Computed values

crystal	symmetry	case	theory	result
Cs₂SnBr₂I₄(101) surface	I4/mmm, #139	6.8-Å-thick slab	PBE	surface energy σ 0.0 J m-2
GeSiO₄(100) surface	Cmmm, #65	12.3-Å-thick slab	r2SCAN+D3(BJ)-ATM	electron affinity (EA) 4.7 eV